At the r²SCAN level, ilmenite-type TiZnO₃ (+0.5% [0001] uniaxial strain) shows an atomic volume of 10.4 Å³ per atom.
According to r²SCAN, CePd2Zn3 (space group P6/mmm) has a net magnetic moment μ of 0.23 μ_B/atom.
According to GGA-PBEsol, Cu₃Te₂ (space group Cmcm) has an atomic volume of 18.2 Å³ per atom.
At the GGA-PBEsol level, CuNiCoAl (space group Pmmm) (remark: without LO-TO splitting) shows a highest-frequency Γ mode without LO–TO splitting of 355 1/cm.
According to r²SCAN, MoMg₂O₅ (space group Cmcm) (under an applied pressure of 10 GPa) has a m_e* of 1.30 m0.
According to DFT-LDA, PtFe₃ (space group Cmmm) (in the Fe₃Ni lattice) has an electronic DOS in a window of about ±0.2 eV centered on the Fermi energy of 1.026 states/eV per atom, a ⟨v_F⟩ of 3.538 10⁵ m/s, a spin polarization near the Fermi level of 7.55 % and a maximum atom-resolved spin moment of 2.177 μB. In the lab, unstrained PtFe3 (ordered fcc, Pm-3m) shows an ordered moment of 2.7 μB (for Fe).
According to CHGNet 0.3.0 (machine-learned potential), Cu₃WTi₄ (space group P4/mmm) has an atomic volume of 14.8 Å³ per atom.
At the DFT-LDA level, ZnIrFeTi (space group F4̄3m) (all spins aligned parallel) shows an electronic DOS in a window of about ±0.4 eV centered on the Fermi energy of 0.909 states/eV per atom, a spin polarization near the Fermi level of -47.64 % and a maximum atom-resolved spin moment of 0.778 μB.
At the HSE level, InK₄BrCl₄ (space group Cm) (biaxially strained by -2.4% in the (001) plane) shows a calculated minimum direct band gap of 3.997 eV.
According to GGA-PBEsol, Ti₂LaNaO₆ (space group P4/mmm) (+0.8% [110] uniaxial strain) has an atomic volume of 11.6 Å³ per atom.
At the r²SCAN level, CdSr2MnO5 (space group Immm) (remark: not the ground state) shows a m_e* of 0.42 m0.
At the SOGGA level, ReV₂S₃Se₃ (space group Cm) (remark: doubtful: it includes the strain energy of another functional's geometry) shows a formation energy of -0.78 eV per atom.